Computed values

When CuI (F-43m, no. 216) (stretched along [100], otherwise unconstrained) is calculated with DFT (r2SCAN), the separation of the copper–iodine neighbours most extended by the load at 27.5% applied tensile strain is 2.739 Å.